Calculated properties

When MgSn<sub>3</sub>O<sub>4</sub> (P4mm, tetragonal) (at a pressure of 1 GPa) is calculated with SCAN, the effective mass of electrons is 0.43 mₑ.
We ran DFT-LDA on GaAlP2 (P3m1) (-2.4% biaxial strain in the (11-20) plane) and found that its V/N is 19.2 Å³/atom.
We ran GGA-PBE on monoclinic CoGe (C2/m, monoclinic) ((001)-plane biaxial strain: +1.5%) and found that its largest Ge–ligand distance in the first coordination shell is 2.570 angstrom and its lattice strain Δd/d<sub>0</sub> of the (001) planes is -0.919 %.
When 4H-SrMnO<sub>3</sub> (+2.4% [1-100] uniaxial strain) is calculated with CHGNet 0.3.0 (machine-learned potential) (remark: not the ground state), the strain energy per atom is 2.632 meV per atom and the σ<sub>uniaxial</sub> (tensile > 0) is 2.827 GPa.